{"formula": "hexagonal Lu4SnN2S", "sg": "P-6m2", "case": "on the lattice of Sc4SnN2S", "xc": "r2SCAN", "density of states within about 0.2 eV of the Fermi level [states/eV per atom]": 0.238}
{"formula": "Nb2CSb MAX phase", "sg": "P63/mmc", "xc": "r2SCAN", "density of states within about 0.2 eV of the Fermi level [states/eV per atom]": 0.511}
{"formula": "L11 PtPd", "sg": "R-3m", "xc": "PBEsol+SOC", "density of states within about 0.2 eV of the Fermi level [states/eV per atom]": 1.671, "mean Fermi velocity [10⁵ m/s]": 3.389}
{"formula": "tetragonal CsNaIn2Si2", "sg": "P4mm", "xc": "r2SCAN+SOC", "density of states within about 0.2 eV of the Fermi level [states/eV per atom]": 0.157}
{"formula": "tetragonal CuO", "sg": "P4_2/mmc", "case": "-2.4% uniaxial strain along [100]", "xc": "WC", "density of states within about 0.2 eV of the Fermi level [states/eV per atom]": 0.549, "mean Fermi velocity [10⁵ m/s]": 2.991, "energy relative to the unstrained cell [meV/atom]": 3.387, "uniaxial stress, positive in tension [GPa]": -4.057}
{"formula": "hexagonal Nb4WCN4", "sg": "P-6m2", "xc": "HSE12s+SOC", "density of states within about 0.2 eV of the Fermi level [states/eV per atom]": 0.204}
{"formula": "tetragonal MgHf2Rh", "sg": "P4mm", "case": "at 6 GPa", "xc": "r2SCAN", "density of states within about 0.2 eV of the Fermi level [states/eV per atom]": 0.406, "mean Fermi velocity [10⁵ m/s]": 4.460}
{"formula": "LaZn3", "sg": "Pmmn", "xc": "r2SCAN+SOC", "density of states within about 0.2 eV of the Fermi level [states/eV per atom]": 0.661}
{"formula": "tetragonal CaAg2Cu4", "sg": "I4/mmm", "xc": "HSE06", "density of states within about 0.2 eV of the Fermi level [states/eV per atom]": 0.260}
{"formula": "orthorhombic Ni5Si", "sg": "Cmmm", "xc": "PBEsol", "density of states within about 0.2 eV of the Fermi level [states/eV per atom]": 1.248, "spin polarisation near the Fermi level [%]": -9.15, "shear modulus (Hill average) [GPa]": 92.44, "Young's modulus (Hill average) [GPa]": 245.4, "largest spin moment on one atom [μB]": 0.061, "Poisson's ratio (Hill average)": 0.327}
{"formula": "Ti6AgGe", "sg": "P-6m2", "case": "on the lattice of Ti6AgSn", "xc": "PBEsol", "remark": "doubtful: the average over energy may be far from the value at the Fermi level itself, and can even change the other way", "density of states within about 0.2 eV of the Fermi level [states/eV per atom]": 1.200}
{"formula": "tetragonal Cu3SbTe4", "sg": "I-42m", "xc": "vdW-DF3-opt1", "density of states within about 0.2 eV of the Fermi level [states/eV per atom]": 0.404}
{"formula": "orthorhombic TiMo2Co", "sg": "Imm2", "xc": "HSEsol", "density of states within about 0.2 eV of the Fermi level [states/eV per atom]": 0.460, "spin polarisation near the Fermi level [%]": 2.83, "largest spin moment on one atom [μB]": 1.918}
{"formula": "trigonal WSTe", "sg": "P-3m1", "case": "on the lattice of HfSTe", "xc": "SOGGA", "density of states within about 0.2 eV of the Fermi level [states/eV per atom]": 0.524}
{"formula": "tetragonal Rh2GaB2", "sg": "I4/mmm", "xc": "WC", "density of states within about 0.2 eV of the Fermi level [states/eV per atom]": 0.337}
{"formula": "TiNb2Mo5", "sg": "I4/mmm", "xc": "BEEF-vdW", "density of states within about 0.2 eV of the Fermi level [states/eV per atom]": 0.791}
{"formula": "hexagonal TiIrGe", "sg": "P-6m2", "case": "-0.75% uniaxial strain along [0001]", "xc": "v2-sregTM", "density of states within about 0.2 eV of the Fermi level [states/eV per atom]": 0.656, "mean Fermi velocity [10⁵ m/s]": 4.309}
{"formula": "Y4Zr", "sg": "I4/m", "xc": "LDA", "density of states within about 0.2 eV of the Fermi level [states/eV per atom]": 1.437}
{"formula": "cubic CoV", "sg": "Pm-3m", "xc": "HSEsol", "density of states within about 0.2 eV of the Fermi level [states/eV per atom]": 0.271, "spin polarisation near the Fermi level [%]": 58.64, "largest spin moment on one atom [μB]": 1.810}
{"formula": "cubic Li2MgCd", "sg": "Fm-3m", "xc": "r2SCAN", "density of states within about 0.2 eV of the Fermi level [states/eV per atom]": 0.333, "mean Fermi velocity [10⁵ m/s]": 10.47, "Drude plasma energy (mean over directions) [eV]": 7.396, "resistivity times mean free path, ρλ (mean over directions) [10⁻¹⁶ Ω m²]": 9.907}
{"formula": "hexagonal PtAg2Cu3", "sg": "P-6m2", "xc": "AM05", "density of states within about 0.2 eV of the Fermi level [states/eV per atom]": 0.336}
{"formula": "trigonal ZrPt2S2Se4", "sg": "P3m1", "xc": "SCAN+rVV10", "density of states within about 0.2 eV of the Fermi level [states/eV per atom]": 0.105}
{"formula": "cubic HfZrTa4", "sg": "F-43m", "xc": "LDA", "density of states within about 0.2 eV of the Fermi level [states/eV per atom]": 2.109}
{"formula": "tetragonal Sc2TaNbGe2", "sg": "P-4m2", "xc": "HSE06", "density of states within about 0.2 eV of the Fermi level [states/eV per atom]": 0.776}